Within phonons at Γ and the response to a field (r2SCAN+rVV10), CaAl2Se4 (space group R-3m) (temperature: 300, bands: hse06, carriers: holes, doping: 19) is found to have a static permittivity, as AMSET was given it of 8.5 and a polar phonon's effective energy of 31 meV. RbGaSbH (space group P3m1) (temperature: 300, bands: hse06, carriers: electrons, doping: 19) was studied in phonons at Γ and the response to a field (r2SCAN), where its static permittivity, as AMSET was given it equals 10.9 and its polar phonon's effective energy equals 20 meV. TlScSe2 (space group R-3m) (temperature: 600, carriers: electrons, doping: 19) was studied in phonons at Γ and the response to a field (r2SCAN+rVV10), where its static permittivity, as AMSET was given it equals 25.7 and its polar phonon's effective energy equals 22 meV. Within phonons at Γ and the response to a field (r2SCAN), tetragonal PbTiO3 (space group P4mm) (temperature: 300, bands: hse06, carriers: holes, doping: 19) is found to have a static permittivity, as AMSET was given it of 40.1 and a polar phonon's effective energy of 59 meV. Within phonons at Γ and the response to a field (r2SCAN), CsCuO₂ (space group Cmcm) is found to have a static permittivity, as AMSET was given it of 6.9 and a polar phonon's effective energy of 20 meV. CsRbPtC₂ (space group P3m1) (temperature: 300, carriers: holes, doping: 19) was studied in phonons at Γ and the response to a field (r2SCAN+rVV10), where its static permittivity, as AMSET was given it equals 11.9 and its polar phonon's effective energy equals 13 meV. Within phonons at Γ and the response to a field (r2SCAN+rVV10), BiScBr₆ (space group R3) (temperature: 300, bands: hse06, carriers: holes, doping: 19) is found to have a static permittivity, as AMSET was given it of 9.5 and a polar phonon's effective energy of 24 meV. Within phonons at Γ and the response to a field (r2SCAN+rVV10), strontium disulfide (space group I4/mcm) (temperature: 300, carriers: holes, doping: 19) is found to have a static permittivity, as AMSET was given it of 9.1 and a polar phonon's effective energy of 29 meV. Cs2LiBiBr6 (space group Fm-3m) (temperature: 300, bands: hse06, carriers: holes, doping: 19) was studied in phonons at Γ and the response to a field (r2SCAN+rVV10), where its static permittivity, as AMSET was given it equals 13.9 and its polar phonon's effective energy equals 22 meV. Au2S (space group Pbcm) (temperature: 300, carriers: holes, doping: 19) was studied in phonons at Γ and the response to a field (r2SCAN+rVV10), where its static permittivity, as AMSET was given it equals 8.0 and its polar phonon's effective energy equals 14 meV. Ho₂SeS₂ (space group Immm) was studied in phonons at Γ and the response to a field (PBEsol), where its static permittivity, as AMSET was given it equals 15.0 and its polar phonon's effective energy equals 31 meV. LuYCBr2 (space group P3m1) (temperature: 300, bands: hse06, carriers: electrons, doping: 19) was studied in phonons at Γ and the response to a field (r2SCAN+rVV10), where its static permittivity, as AMSET was given it equals 22.6 and its polar phonon's effective energy equals 43 meV. Within phonons at Γ and the response to a field (r2SCAN+rVV10), MgBeGeSe₄ (space group I4̄) (temperature: 300, carriers: holes, doping: 19) is found to have a static permittivity, as AMSET was given it of 8.7 and a polar phonon's effective energy of 35 meV. Within phonons at Γ and the response to a field (r2SCAN+rVV10), ordered AuBr₀.₅Cl₀.₅ (space group Pmma) (temperature: 300, carriers: holes, doping: 19) is found to have a static permittivity, as AMSET was given it of 6.3 and a polar phonon's effective energy of 15 meV. orthorhombic SiP2 (space group Pnma) (temperature: 300, bands: hse06, carriers: holes, doping: 19) was studied in phonons at Γ and the response to a field (r2SCAN), where its static permittivity, as AMSET was given it equals 8.5 and its polar phonon's effective energy equals 52 meV. Within phonons at Γ and the response to a field (r2SCAN+rVV10), Bi₂MgI₂ (space group R3̄m) (temperature: 300, bands: hse06, carriers: holes, doping: 19) is found to have a static permittivity, as AMSET was given it of 10.4 and a polar phonon's effective energy of 22 meV.